First-principles data

| Crystal | Symmetry | System | Functional | Remark | Result |
|---|---|---|---|---|---|
| Sr2PtNSb | P4/mmm, No. 123 | Sn on the Sb site (Sn(Sb)), 1-in-6 replacement | PBEsol | - | DOS near EF (about ±0.4 eV) 0.350 states/eV per atom |
| Ba2MgAu | - | (110)-oriented film, roughly 8 angstroms thick, using the ordered phase's crystallographic axes, outermost gold atoms replaced by nickel | PBEsol | - | average distance from each atom to its closest neighbor 3.244 Å; out-of-plane distance between the outermost atoms 5.605 Å; separation between a replacement atom and the closest atom in the rest of the thin film 2.903 Å |
| ordered Hf0.2Zr0.8Se1.4Te0.6 | P3m1, No. 156 | Bi on the Zr site (Bi(Zr)) (site 1 of 4), 25% Bi-doped | rVV10 | - | DOS near EF (about ±0.4 eV) 0.311 states/eV per atom |
| ordered Sn0.4Ge0.6 | I4_1, No. 80 | - | vdW-DF3-opt1 | - | DOS near EF (about ±0.4 eV) 0.067 states/eV per atom |
| (11-20) RhNiCu2 surface | R-3m, No. 166 | thickness t = 6.4 Å | r2SCAN | - | work function Φ 4.55 eV |
| ordered Cs2SeTe1.5S0.5 | P1, No. 1 | - | MACE-MPA-0 (machine-learned potential) | - | polycrystalline transverse sound velocity 1.043 km s⁻¹; θD from the mean sound velocity 97.01 K |
| PtCu3 | I4/mmm | (100) surface, 3.7 Å film | r2SCAN | - | work function Φ 4.95 eV |
| InAlO3 | - | (100) film, about 10 Å thick (on the ordered crystal's own axes), with Se for the outermost O | r2SCAN | - | E_vac − E_CBM 4.54 eV |
| Sr2MgSb2 | Cmc21 | - | PET-MAD-S 1.6+D3(BJ) (machine-learned potential) | - | Voigt–Reuss–Hill shear modulus 21.52 GPa; Young's modulus (Voigt–Reuss–Hill average) 53.00 GPa; Poisson's ratio from the Hill-averaged bulk and shear moduli 0.232; polycrystalline longitudinal elastic wave velocity vl 3.732 km s⁻¹; polycrystalline transverse sound velocity 2.205 km s⁻¹; θD from the mean sound velocity 226.2 K |
| NbMnNiGa | F-43m | - | LDA | - | DOS near EF (about ±0.4 eV) 0.859 states/eV per atom |
| Al2S2Se | I4_1md, No. 109 | - | PET-MAD-S 1.6 (machine-learned potential) | - | mean atomic volume 24.6 A^3/atom |
| Mo3ReS4Se4 | Imm2 | neutral Re interstitial, 24-atom cell | HSE06 | doubtful: the cells may differ in a second way, such as a distortion that only some of them made, so their differences needn't come from the stated change | DOS near EF (about ±0.4 eV) 0.103 states/eV per atom |